r²SCAN gives a Zn atom (bonded to 4 O; 2.77 Å from the defect) at an O vacancy (charge +2; the missing O was bonded to 1 In and 2 Ga; nearest metals Ga at 2.4 Å, Zn at 2.7 Å, Ga at 2.7 Å, In at 2.8 Å and Zn at 2.8 Å) in InGaZnO₄ quenched into the amorphous state at 3 K ps⁻¹ (remark: not checked against measurements; a learned potential made the glass; without the cell's charged background, about 0.2 eV higher per unit of positive charge; with the core hole its sign may differ) an initial-state ΔBE(Zn 1s) vs. the Zn mean in the defect-free film of 0.33 eV and an initial-state Zn 1s core-level binding energy shift relative to the same atom in the defect-free structure of -0.04 eV.